DFT (r2SCAN) run on HgPbS (space group #31) finished: conduction-band effective mass = 0.35 m_0
DFT (LDA) run on K2HfWO6 (space group #225) (remark: doubtful) finished: conduction-band effective mass = 0.44 m_0
rSCAN run on Pb3S2Se (space group #71) (remark: doubtful) finished: conduction-band effective mass = 0.16 m_0
vdW-DF3-opt1 run on HfZrSnS6 (space group #8) finished: conduction-band effective mass = 0.58 m_0
HLE16 run on MgCdSi2Sb4 (space group #82) finished: conduction-band effective mass = 0.06 m_0
DFT-PBEsol run on AuGeAs (space group #160) (remark: doubtful: the gap is so narrow that the bands may be inverted) finished: conduction-band effective mass = 0.16 m_0
DFT (r2SCAN) run on Lu2Sc2InN5 (space group #160) finished: conduction-band effective mass = 0.36 m_0
DFT-PBEsol run on K2ZnSiTe4 (space group #121) finished: conduction-band effective mass = 0.31 m_0
PBEsol+SOC run on NaRbSe (space group P4/nmm) finished: conduction-band effective mass = 0.24 m_0
DFT-PBEsol run on Ba3B2Hf3O12 (space group #189) finished: conduction-band effective mass = 0.65 m_0
r2SCAN-L run on AgScSO5 (space group C2/c) finished: conduction-band effective mass = 0.62 m_0
DFT-PBEsol run on K2O (space group P42/mnm) finished: conduction-band effective mass = 0.37 m_0
optB88-vdW run on Rb2PdF3Br (space group #38) (remark: doubtful) finished: conduction-band effective mass = 1.37 m_0
DFT (r2SCAN) run on CaTa2O6 (space group #12) finished: conduction-band effective mass = 1.22 m_0
DFT-PBEsol run on CdHgZn5Te7 (space group R3m) finished: conduction-band effective mass = 0.05 m_0
mBEEF run on Ca2BiSbO6 (space group #148) finished: conduction-band effective mass = 0.55 m_0
r2SCAN+D3(BJ) run on AsSeCl (space group #186) finished: conduction-band effective mass = 0.31 m_0
DFT-PBEsol run on Mg3Cd3Se2Te4 (space group #156) finished: conduction-band effective mass = 0.12 m_0
DFT (r2SCAN) run on KRb3Cl4F4 (space group Amm2) finished: conduction-band effective mass = 1.78 m_0
TASK run on Pb2SnSSe2 (space group I4mm) finished: conduction-band effective mass = 0.25 m_0
DFT-PBEsol run on CsLaO2 (space group #166) finished: conduction-band effective mass = 0.52 m_0
GLLB-SC run on Hf2TiSiC4 (space group #156) finished: conduction-band effective mass = 0.60 m_0
DFT (r2SCAN) run on Mg2PdO4 (space group #65) (remark: doubtful) finished: conduction-band effective mass = 0.75 m_0
hybrid DFT (HSE06) run on Ga3AlP2Sb2 (space group Pmm2) (remark: doubtful) finished: conduction-band effective mass = 0.17 m_0